Simulation summary

tetragonal Au2AgSn intermetallic (space group P4/mmm) | PET-OMat-S (machine-learned potential) | E_form: -0.1 eV atom⁻¹
Ru3CdAl4 (space group Pmmm) | PET-MAD-S 1.6 (machine-learned potential) | E_form: -0.5 eV atom⁻¹
monoclinic ordered InTe0.25S0.75 (space group Pm) | DFT (PBEsol) | E_form: -0.4 eV atom⁻¹
rhombohedral CdGaSbSe (space group R3m) | DFT-LDA (remark: doubtful: it includes the strain energy of another functional's geometry) | E_form: -0.3 eV atom⁻¹
monoclinic KAgO2 (potassium silver oxide) (space group C2/m) | RPA@r2SCAN | E_form: -0.7 eV atom⁻¹
cubic MgSc2Au intermetallic (space group Fm-3m) | hybrid DFT (HSE06) | E_form: -0.5 eV atom⁻¹
tetragonal CdBe4S4Se (space group I-4m2) | DFT (PBEsol) | E_form: -0.9 eV atom⁻¹
orthorhombic TaNiAl intermetallic (space group Imma) | rev-vdW-DF2 (remark: doubtful: it includes the strain energy of another functional's geometry) | E_form: -0.4 eV atom⁻¹
tetragonal SrZnAgSn2 intermetallic (space group I-4m2) | PET-OMat-S (machine-learned potential) | E_form: -0.4 eV atom⁻¹
tetragonal V3PtGeSi3 (space group P4mm) | DFT (PBEsol) | E_form: -0.3 eV atom⁻¹
tetragonal HfMoCu intermetallic (space group P4/nmm) | MS-PBEl | E_form: -0.2 eV atom⁻¹
tetragonal barium molybdate(VI) | DFT (r2SCAN) | E_form: -2.8 eV atom⁻¹ [lab value: formation enthalpy -370 kcal/mol (298 K)]
orthorhombic ordered InP0.75Sb0.25 (space group Pmm2) | DFT (PBEsol) | E_form: -0.1 eV atom⁻¹
Ba2AgAs (space group R-3m) | DFT (r2SCAN) | E_form: -0.8 eV atom⁻¹
monoclinic Hf4Al2SiGe3 (space group Cm) | DFT (r2SCAN) | E_form: -0.6 eV atom⁻¹
trigonal Sn5Si2C (space group P3m1) | hybrid DFT (HSE06) | E_form: 0.5 eV atom⁻¹